At the ωB97M-V//r2SCAN+rVV10 level, TaCl5 adsorbed on methylated amorphous SiO2 (a model of SiOCH), with 2.8 Si-CH3 and 1.4 OH per nm² (1.45 nm² cell) (remark: not checked against measurements; one patch of a glass that a learned potential made; the slab may have a lower form) shows an adsorption energy for molecular (undissociated) adsorption, negative if favorable of -1.06 eV.

At the rev-vdW-DF2 level, Ir_6 cluster on the clean MgO(100) surface (putative global minimum, unreacted with the surface) (remark: the same calculation in r2SCAN+rVV10 missed its lab check) shows a binding energy per atom relative to isolated adatoms (positive = bound) of 2.88 eV, a per-atom energy with the bulk metal as zero of 2.65 eV, an average binding energy per atom of the supported cluster, free-atom reference (positive = bound) of 5.06 eV, an energy cost of dividing into two surface-bound clusters with 4 and 2 atoms of 4.96 eV and an energy cost of dividing into two surface-bound clusters with 3 and 3 atoms of 5.33 eV.

According to r2SCAN+rVV10//rev-vdW-DF2, the dissociation of adsorbed SiCl3CH3 into adsorbed SiCl2CH3 and Cl on the Ni/Si-terminated NiSi(111) surface (remark: not checked against measurements) has an energy change of the surface reaction, each species adsorbed on its own of -1.51 eV.

At the DFT-HSE06 level, substitutional defect Te_S in an unsupported 1T-ZrS2 sheet one monolayer thick (remark: not checked against measurements) shows a neutral formation energy referenced to solid Te and α-S of 1.10 eV.

At the B3LYP-D4/C-PCM level, the Si(GeH3)(OH)2-GeH3 + OH⁻ + N(CH3)4⁺ reaction (aqueous, Si-Ge cleavage, SiGe cluster model) (reactants plus 3 explicit H2O, preformed etchant complex conc. 1 M, associative mechanism) (remark: this method missed its lab check; ωB97M-V's barriers for Ge and SiGe are far above those from measured etch rates) shows a Gibbs free energy increase at 25 °C between the two points that define the ωB97M-V barrier of 68.1 kJ/mol.

At the ωB97X-D3(BJ) level, the pre-reaction complex of the gas-phase reaction HN(CH3)2 + Si(OCH3)(OSiH3)3 → Si(OH)(OSiH3)3 + N(CH3)3 (singlet; second reactant: a molecular model of a methoxy group; surface modeled: silica) shows a relative entropy at 298 K and 1 bar (vs. separated reactants) of -190.8 J/(mol K) and a Hirshfeld fragment charge (first reactant) of 0.10 e.

At the r2SCAN on HSE06 geometries level, interstitial H next to interstitial O in InGaZnO4 [P2/m] (Ga and Zn ordered in rows, charge 0, spin 1/2, about C1 symmetry, nucleus: Zn with 5 O at 1.96 to 2.05 Å, 2.05 Å from the atom with the most spin) (remark: this charge is never the stable one; the isotropic part lacks core polarization) shows an a_iso(⁶⁷Zn) of -18.8 MHz and a Zn-67 anisotropic HFCC A_dip (A∥ = A_iso + 2A_dip) of 1.29 MHz.

According to r2SCAN+rVV10, a surface N atom (bonded to H and 3 Al; level with the adsorbate-free surface's top heavy atom) beside reacted HCOOH (split into CHO2 (on Al) and H (on N)) on bare (10-10) face of AlN (at a coverage of 1.08/nm²) (remark: other products may be lower) has a N–H bond length of 1.02 Å, a minimum N–Al bond length of 1.85 Å and a maximum bond distance r_max(N–Al) of 1.95 Å.

According to HSE06 ΔSCF on r2SCAN geometries, nitrogen on the oxygen site next to a hydrogen interstitial defect in hafnium orthosilicate (HfSiO4) [#141] (charge 0, atom: N with 1 H at 1.03 Å, 1 Si at 1.70 Å and 2 Hf at 2.17 to 2.29 Å, part of the defect) (remark: such values missed their lab check) has a N 1s BE shift referenced to the nitrogen-on-oxygen defect with charge -1 of 2.28 eV.

According to r2SCAN-D4//PBE0-D3(BJ), the gas-phase reaction Al(N(CH3)2)F2 → Al(CH3N)F2 + CH3 (remark: not checked against measurements) has a molar reaction enthalpy at 298 K of 337.1 kJ/mol.

According to ωB97M-V//PBE0-D3(BJ), gaseous Co(thd)3 (thd: 2,2,6,6-tetramethyl-3,5-heptanedionato) has a spin multiplicity 2S+1 of the electronic ground state of 1.

At the HISS level, an O vacancy with added N near the interface of amorphous HfO2 on monolayer WSe2 (2.0 Å into the amorphous HfO2 from interface 1) (remark: one site in one model; one charge is only metastable; the same calculation in HSE06 missed its lab check) shows a thermodynamic charge transition level ε(0/-1) relative to the valence band maximum of monolayer WSe2 of -0.03 eV.